First-principles data

ordered W0.5Mo0.5SeTe (P-6m2, hexagonal), Sb_Mo, sublattice concentration 1/4 | r2SCAN meta-GGA | theoretical energy separation between the highest filled and lowest empty states: 0.000 eV